First-principles data

Formula; Space group; Theory; Calculated band gap [eV]
tetragonal MoNiV2; P4/mmm; HSE12s; 0.00